At the r2SCAN level, YRhGe₃ (I4mm, No. 107) shows an average QTAIM atomic volume of Y of 16.4 Å3, an average QTAIM atomic volume of Rh of 20.9 Å3 and an average QTAIM atomic volume of Ge of 19.0 Å3.

According to r2SCAN, Na2NpO2F4 (C2/m) has a shortest Np–O distance of 1.79 Å, a shortest Np–F distance of 2.20 Å and a shortest Na–O distance of 2.35 Å.

At the r2SCAN level, WPt₁₂In₃ (P4/mmm, No. 123) (remark: metallic, and in good metals electrons carry most of the heat) shows a bulk-to-shear modulus ratio of 2.90, a longitudinal sound velocity of 4.24 km/s, a S-wave velocity VS of 2.06 km/s, an average sound speed v_avg of 2.32 km/s, a Debye temperature of 274 K and a minimum lattice thermal conductivity of 0.73 W/m-K.

According to r2SCAN, YTiIr₂Al (I4̄m2, No. 119) has an average Bader charge of Y of 1.81 e, an average Bader charge of Ti of 1.42 e, an average Bader charge of Ir of -2.56 e and an average Bader charge of Al of 1.89 e.